[r²SCAN] Ba2Sr3Nb10O30 (space group P1): distance to the next valence band = 0.07 eV
[r²SCAN] Cs2Pt(CN)4 (space group Imma): distance to the next valence band = 0.61 eV
[r2SCAN+rVV10] Cs2NaBAs2 (space group C2/m): distance to the next valence band = 0.04 eV
[r2SCAN+rVV10] C26H24N2O4 (space group P-1): distance to the next valence band = 0.07 eV
[r²SCAN] SrBi2OsO8 (space group Cmmm): distance to the next valence band = 0.54 eV
[r²SCAN] LiTlGeF6 (space group P312): distance to the next valence band = 1.61 eV
[r2SCAN+rVV10] C4H3BrClN3 (space group P2_1/c): distance to the next valence band = 0.00 eV
[r2SCAN+rVV10] C6H4Cl4GaNSTe (space group P-1): distance to the next valence band = 0.44 eV
[r²SCAN] Sr2TmTaO6 (space group P2_1/c): distance to the next valence band = 0.00 eV
[r²SCAN] YAgHg2F8 (space group I422): distance to the next valence band = 0.01 eV
[r2SCAN+rVV10] Li3Tl2Br5 (space group C2/m): distance to the next valence band = 0.65 eV
[r2SCAN+rVV10] C23H14O3 (space group P-1): distance to the next valence band = 0.02 eV
[r²SCAN] Rb4Mg3H10 (space group I4/mmm): distance to the next valence band = 0.14 eV
[r2SCAN+rVV10] C6H10O5 (space group P21): distance to the next valence band = 0.00 eV
[r2SCAN+rVV10] C8H11N3O4 (space group P2_1): distance to the next valence band = 0.05 eV
[r²SCAN] GeIrTe (space group P2_1): distance to the next valence band = 0.00 eV